Computed values

CdC5N4H5Cl3 [P21/c, monoclinic] by HSE06 → calculated min. direct gap 4.31 eV